Calculated properties

bare Cu(100) vs. a-SiO₂ (4.1 OH/nm²), initial uptake of (cyclopentadienyl)tris(dimethylamido)hafnium with no inhibitor, precursor at 10 Pa
functional: transition-state theory on rev-vdW-DF2//r²SCAN+rVV10 (no better than guessing on published processes)
remark: this method missed its lab check on sticking probabilities; first steps on ideal surfaces, not a film's selectivity; one patch of a glass that a learned potential made; the slab has a lower form; this approach missed its lab check on selectivity; uptake on Cu(100) may be too high
log10 of the uptake rate on Cu(100) over that on SiO2 (150 °C): -4.6
log10 of the uptake rate on Cu(100) over that on SiO2 (250 °C): -5.8